| Compound | Space group | System | Theory | Remark | Mean atomic volume [A^3/atom] |
|---|---|---|---|---|---|
| HgCs2Br | No. 63 | - | DFT (PBEsol) | - | 48.6 |
| ZnAgZr2 | No. 25 | - | PET-MAD-S 1.6 (machine-learned potential) | - | 19.4 |
| Mo6GaSb | Pm-3 | - | PET-OMat-S (machine-learned potential) | - | 16.0 |
| Cr5Mo | No. 12 | - | DFT (PBEsol) | - | 11.9 |
| SnHf2SiO8 | No. 35 | - | PET-OMat-S (machine-learned potential) | - | 11.4 |
| Au5V | No. 10 | +0.75% biaxial strain in the (001) plane | HSEsol | - | 16.9 |
| YAu2Ge2 | I4/mmm | at 3 GPa | DFT (r2SCAN) | - | 19.2 |
| NiRh5 | No. 123 | +2% uniaxial strain along [001] | hybrid DFT (HSE06) | - | 13.1 |
| AuCuLu10 | No. 139 | - | DFT (r2SCAN) | - | 26.5 |
| AgSeO3 | No. 11 | +1.5% biaxial strain in the (001) plane | DFT (r2SCAN) | - | 12.7 |
| ZnNiPtMg | No. 119 | - | DFT (r2SCAN) | - | 13.7 |
| In4CsCl5 | No. 87 | - | vdW-DF3-opt2 | - | 33.8 |
| HgKF | No. 129 | - | hybrid DFT (HSE06) | doubtful: it relaxed to a cell whose proportions differ from the given one's by over 8% | 27.2 |
| Ga3PAsSb | C2221 | - | hybrid DFT (HSE06) | - | 23.8 |
| Y2RuTe | R-3m | - | hybrid DFT (HSE06) | - | 25.9 |
| Ag3Au2 | No. 12 | - | hybrid DFT (HSE06) | - | 17.6 |
| ZrAuAl | P63mc | - | DFT (PBEsol) | - | 18.3 |
| CuScSi | No. 189 | - | DFT (r2SCAN) | - | 15.4 |
| anti-ThCr2Si2-type BiGd2O2 | - | -1% biaxial strain in the (001) plane | hybrid DFT (HSE06) | - | 20.6 |
| CuAu2Pt3 | No. 164 | - | DFT (LDA) | - | 14.7 |
| Zr4Co4ZnAg | C2/m | - | hybrid DFT (HSE06) | doubtful: the cells may be in different spin or electronic states, so their differences needn't come from the stated change | 15.9 |
| FeCoScGe2 | No. 119 | -2.25% biaxial strain in the (001) plane | DFT (r2SCAN) | - | 14.3 |
| RbIrSe2 | P-3m1 | - | PET-OMat-S (machine-learned potential) | - | 25.1 |
| AlGa4CuTe8 | No. 111 | - | HSEsol | - | 29.3 |